DFT results

crystal; space group; case; theory; calculated widest gap near the Fermi level [eV]; calculated gap between filled and empty levels [eV]
Cl4I2Li3Na3; P2/m; neutral vacancy on the Cl sublattice (VCl) (site 1 of 2), 24-atom cell; GGA-PBE; 1.319; 0.000
Sr2HfO4 (strontium hafnium oxide); P42/ncm; neutral vacancy on the O sublattice (VO) (site 3 of 3), 28-atom cell; GGA-PBEsol; 1.993; 0.639
Cd2SeTe; P3m1; -; r²SCAN; 0.544; 0.544
In2Ga3AlN6 (indium gallium aluminum nitride); P3m1; Pb incorporated on the In sublattice (PbIn) (site 2 of 2), 1 in 8; HSEsol; 0.751; 0.000